First-principles data

trigonal Ba2CaS3 (#164), lanthanum substituting for barium (La_Ba), La doping level: 12.5% | r²SCAN | lattice parameter along the a axis: 4.331 Å | c lattice constant: 10.65 Å | mean dopant–neighbour distance over the 6 closest atoms: 2.978 Å | relative change in mean atomic volume: -2.530 %